Calculated properties

Al<sub>2</sub>PSb (P-4m2) (uniaxial strain ∥ [001]: +1.5%) was studied in PBEsol on HSE06 bands + spin-orbit coupling, where its 300 K mobility of holes averaged over directions perpendicular to the stress equals 775.8 cm²/Vs.